First-principles data

DFT (r2SCAN) predicts that Rb2Cu2TiS4 [P4_2/mcm, no. 132] has a wave-like tunneling fraction of the lattice thermal conductivity at 300 K calculated with r2SCAN of 6 %, a ratio of largest to smallest principal lattice thermal conductivity at 300 K from the phonon Boltzmann equation at the r²SCAN level of 1.62, a lowest principal lattice thermal conductivity at 300 K from the phonon Boltzmann equation with r2SCAN force constants of 1.37 W/m·K, a r2SCAN average phonon linewidth-to-frequency ratio at 300 K of 2.5 %, a maximum directional lattice thermal conductivity at 300 K from the Boltzmann transport equation with r2SCAN of 2.22 W/m·K and a phonon MFP at 50% of cumulative κL at 300 K from the Boltzmann transport equation with r2SCAN of 18.5 nm.

Boltzmann equation in r2SCAN predicts that Ba2CaTeO6 [Fm-3m] has a wave-like tunneling fraction of the lattice thermal conductivity at 300 K calculated with r2SCAN of 7 %, a directionally averaged lattice thermal conductivity κL at 300 K from the r2SCAN phonon BTE of 2.99 W/m·K, a ratio of largest to smallest principal lattice thermal conductivity at 300 K from the phonon Boltzmann equation at the r²SCAN level of 1.00, a lowest principal lattice thermal conductivity at 300 K from the phonon Boltzmann equation with r2SCAN force constants of 2.99 W/m·K and a r2SCAN average phonon linewidth-to-frequency ratio at 300 K of 3.0 %.

DFT (r2SCAN) gives CsZnSb2 [P21/c] a wave-like tunneling fraction of the lattice thermal conductivity at 300 K calculated with r2SCAN of 22 %, a r2SCAN average phonon linewidth-to-frequency ratio at 300 K of 3.2 %, a maximum directional lattice thermal conductivity at 300 K from the Boltzmann transport equation with r2SCAN of 0.45 W/m·K, a phonon MFP at 50% of cumulative κL at 300 K from the Boltzmann transport equation with r2SCAN of 7.6 nm, an isotropic average of the lattice thermal conductivity tensor at 300 K without isotopic disorder (phonon Boltzmann equation, r2SCAN meta-GGA) of 0.37 W/m·K and a four-phonon scattering fraction for heat-carrying modes at 300 K from the Boltzmann transport equation with r2SCAN of 16 %.

DFT (r2SCAN) predicts that Na3AgO2 [Ibam, no. 72] has a wave-like tunneling fraction of the lattice thermal conductivity at 300 K calculated with r2SCAN of 8 %, a ratio of largest to smallest principal lattice thermal conductivity at 300 K from the phonon Boltzmann equation at the r²SCAN level of 1.31, a lowest principal lattice thermal conductivity at 300 K from the phonon Boltzmann equation with r2SCAN force constants of 3.61 W/m·K, a r2SCAN average phonon linewidth-to-frequency ratio at 300 K of 3.5 %, a maximum directional lattice thermal conductivity at 300 K from the Boltzmann transport equation with r2SCAN of 4.71 W/m·K and a phonon MFP at 50% of cumulative κL at 300 K from the Boltzmann transport equation with r2SCAN of 25.4 nm.